Q: What does scalar-relativistic r2SCAN give for an isolated neutral Li–Mg atom pair (lowest-energy electronic state found)?
A: The energy of the second-lowest electron configuration found relative to the lowest at r = 2.2 Å is 0.24 eV, the energy of the second-lowest electron configuration found relative to the lowest at r = 2.4 Å is 0.44 eV and the energy of the second-lowest electron configuration found relative to the lowest at r = 2.6 Å is 0.62 eV.

Task: estimate the rev-vdW-DF2//r2SCAN+rVV10 result for the reaction Hf(NO3)4 → Hf(NO3)4* (between the inhibitors) at a full inhibitor layer of (dimethylamino)trimethylsilane (bound by SiMe3(NMe2) → SiC5H14N* + ½ H2; 1.9 per nm²) on clean (0001) surface of ruthenium (lateral cell area: 1.57 nm²) (remark: not checked against measurements; the inhibitors move aside, over an unknown barrier; the top may be a constrained point on the way into the layer).
Answer: TS energy relative to separated reactants -1.05 eV

Q: What does LAK on r2SCAN geometries give for a Ga atom (bonded to 4 O at 1.81 to 1.90 Å) in a-InGaZnO$_{4}$ (low density, 5.24 g/cc) (quenched sample no. 5, free of defects) (remark: such values missed their lab check; a learned potential made the glass)?
A: The ⁷¹Ga quadrupolar coupling constant C_Q is -21.7 MHz.

Q: What does PBEsol give for the band of the torsion of OH bonded to Hf (one mode per cell) at the reacting site after the step Hf-O-H* + HfCl4 → Hf-O-HfCl3* + HCl (earlier: HfCl4 binds at O-H and loses Cl as HCl, then H2O replaces the grafted group's Cl with OH, releasing HCl (three times)) on SiO$_{2}$(101) (α-cristobalite, 4.9 single silanols/nm²) (lateral cell size 1.6 nm²) (remark: not checked against measurements; the product may have lower forms; less sure, as it couples to atoms that were held)?
A: The infrared band strength per cell for out-of-plane polarisation is 8.7 km/mol.

Q: What does RPBE//rev-vdW-DF2 give for Hf(HCl)(NH)Cl$_{2}$(ads) on HfN(100) with Hf/N termination (remark: the same calculation in rev-vdW-DF2 missed its lab check)?
A: The formation energy taking Hf(s), HCl(g), NH$_{3}$(g) and H$_{2}$(g) as the reference states is -4.48 eV.

Task: estimate the r2SCAN result for an O atom (neighbours Ga at 1.86 Å (which has 4 O), Ga at 1.92 Å (4 O), Zn at 2.15 Å (4 O), In at 2.39 Å (5 O); 3.26 Å from the defect) at an O vacancy (charge +1; the missing O was bonded to 1 In, 1 Ga and 1 Zn; nearest metals Ga at 1.9 Å, Zn at 2.0 Å, In at 2.6 Å, In at 3.1 Å and Ga at 3.4 Å) in amorphous In-Ga-Zn-O (In:Ga:Zn = 1:2:1) (remark: not checked against measurements; a learned potential made the glass; this form is never the stable one in HSE06).
Answer: oxygen-17 isotropic hyperfine coupling (HFC) -63.8 MHz, ¹⁷O hyperfine principal value (smallest in magnitude) -55.2 MHz, intermediate-magnitude principal value of the ¹⁷O hyperfine tensor -55.4 MHz and principal ¹⁷O HFCC (largest in magnitude) -80.9 MHz

Q: What does r2SCAN give for TaN (P-6m2) (WC-type structure, under a constant hydrostatic tension of 2 GPa, in tension along [2-1-10], other stresses relaxed, stress and strain counted from the hydrostatic state)?
A: The bond distance r_Ta–N (bond with the largest elongation, ε$_{tensile}$ = 0%) is 2.230 Å, the bond distance r_Ta–N (bond with the largest elongation, ε$_{tensile}$ = 1%) is 2.237 Å, the bond distance r_Ta–N (bond with the largest elongation, ε$_{tensile}$ = 2.5%) is 2.248 Å, the bond distance r_Ta–N (bond with the largest elongation, ε$_{tensile}$ = 5%) is 2.268 Å, the bond distance r_Ta–N (bond with the largest elongation, ε$_{tensile}$ = 7.5%) is 2.288 Å and the bond distance r_Ta–N (bond with the largest elongation, ε$_{tensile}$ = 10%) is 2.309 Å.

Q: What does transition-state theory on ωB97M-V//r2SCAN+rVV10 give for HfI4 adsorbed on a full inhibitor layer of aniline (bound by aniline + OH* → C6H6N* + H2O; 4.2 per nm²), less one molecule per cell, on OH-terminated amorphous HfO$_{2}$ (6.7 OH nm⁻²) (lateral cell area: 1.19 nm²) (remark: not checked against measurements; one patch of a glass that a learned potential made; with estimated vibrations)?
A: The Arrhenius activation energy E$_{a}$,des for desorption of the intact molecule, T = 250 °C is 0.80 eV, the base-10 logarithm of the rate constant for desorption of the intact molecule in s⁻¹ at 150 °C is 8.3, the base-10 logarithm of the rate constant for desorption of the intact molecule in s⁻¹ at 250 °C is 10.1 and the base-10 logarithm of the rate constant for desorption of the intact molecule in s⁻¹ at 350 °C is 11.3.